DFT results

An ordered monolayer of the phosphonic acid C2H7O3P (R-PO(OH)2 → RPO3H* + ½ H2, R = ethyl) on bare Ni(111) was studied in optB88-vdW on rev-vdW-DF2 geometries (remark: this kind of calculation missed its lab check), where its SAM packing density with the lowest energy per adsorbate (3.21 vs 3.85 vs 4.81) equals 4.81 molecules/nm².
An ordered monolayer of the thiol C18H38S (R-SH → RS* + ½ H2, R = octadecyl) on bare θ-TaN(0001), ending in Ta was studied in r2SCAN+rVV10 on rev-vdW-DF2 geometries (remark: this kind of calculation missed its lab check), where its SAM packing density with the lowest energy per adsorbate (3.84 vs 4.48 vs 5.38) equals 3.84 molecules/nm².
Within r2SCAN+rVV10 on rev-vdW-DF2 geometries, an ordered monolayer of the phosphonic acid C11H26NO3P (R-PO(OH)2 → RPO3H* + ½ H2, R = 11-aminoundecyl) on (111) face of bare silver (remark: this kind of calculation missed its lab check) is found to have a SAM packing density with the lowest energy per adsorbate (3.47 vs 3.97 vs 4.63) of 3.97 molecules/nm².
Within r2SCAN+rVV10 on rev-vdW-DF2 geometries, an ordered monolayer of the carboxylic acid C11H5F17O2 (R-COOH → RCOO* + H*, R = 1H,1H,2H,2H-perfluorodecyl, H* on a surface anion) on bare wurtzite ZnO(10-10) (remark: this kind of calculation missed its lab check) is found to have a SAM packing density with the lowest energy per adsorbate (1.99 vs 2.39 vs 2.98) of 2.39 molecules/nm².
An ordered monolayer of the alcohol C10H5F17O (R-OH → RO* + H*, R = 1H,1H,2H,2H-perfluorodecyl, H* on a surface anion) on pristine (010) surface of β-Ga₂O₃ was studied in r2SCAN+rVV10 on rev-vdW-DF2 geometries (remark: this kind of calculation missed its lab check; at one density or more, includes a rearrangement of the surface), where its molecular surface concentration (1.46 or 2.91, whichever has the lower energy per molecule) equals 1.46 molecules/nm².
Within rev-vdW-DF2, an ordered monolayer of the sulfonic acid C10H5F17O3S (R-SO3H → RSO3* + ½ H2, R = 1H,1H,2H,2H-perfluorodecyl) on bare (110) surface of RuAl (remark: this kind of calculation missed its lab check; r2SCAN+rVV10's magnetism here may be an artefact) is found to have a SAM packing density with the lowest energy per adsorbate (2.28 vs 2.66 vs 3.19) of 3.19 molecules/nm².
Within BEEF-vdW on rev-vdW-DF2 geometries, an ordered monolayer of the alcohol C18H38O (R-OH → RO* + H*, R = octadecyl, H* on a surface anion) on bare MgO(100) (remark: this kind of calculation missed its lab check; at one density or more, protons moved, so the layer isn't quite the equation's product) is found to have a SAM packing density with the lowest energy per adsorbate (3.25 vs 3.79 vs 4.55) of 4.55 molecules/nm².
An ordered monolayer of the amine C10H6F17N (R-NH2 → RNH2*, R = 1H,1H,2H,2H-perfluorodecyl) on bare α-Al2O3(1-102) was studied in rev-vdW-DF2 (remark: this kind of calculation missed its lab check), where its SAM packing density with the lowest energy per adsorbate (2.05 vs 2.74 vs 3.08) equals 2.05 molecules/nm².
Within r2SCAN+rVV10 on rev-vdW-DF2 geometries, an ordered monolayer of the phosphonic acid C11H25O4P (R-PO(OH)2 → RPO3H* + ½ H2, R = 11-hydroxyundecyl) on bare (110) surface of NiAl (remark: this kind of calculation missed its lab check) is found to have a molecular surface concentration (3.46 or 4.33, whichever has the lower energy per molecule) of 4.33 molecules/nm².
An ordered monolayer of the amine C4H11N (R-NH2 → RNH2*, R = butyl) on bare (100) surface of TiC was studied in r2SCAN+rVV10 on rev-vdW-DF2 geometries (remark: this kind of calculation missed its lab check), where its SAM packing density with the lowest energy per adsorbate (3.57 vs 4.29 vs 5.36) equals 3.57 molecules/nm².
Within BEEF-vdW on rev-vdW-DF2 geometries, an ordered monolayer of the carboxylic acid C7H6O2 (R-COOH → RCOO* + ½ H2, R = phenyl) on bare WC(0001), ending in W (remark: this kind of calculation missed its lab check; at one density or more, a carboxylate has bent over, and binds through its carbon too; at one density or more, a ring has leant over, and binds through its carbons) is found to have a SAM packing density with the lowest energy per adsorbate (3.42 vs 3.9 vs 4.55) of 4.55 molecules/nm².
Within rev-vdW-DF2, an ordered monolayer of the phosphonic acid C2H7O3P (R-PO(OH)2 → RPO3H* + ½ H2, R = ethyl) on bare Ta(110) (remark: this kind of calculation missed its lab check) is found to have a SAM packing density with the lowest energy per adsorbate (3.72 vs 4.35 vs 5.21) of 4.35 molecules/nm².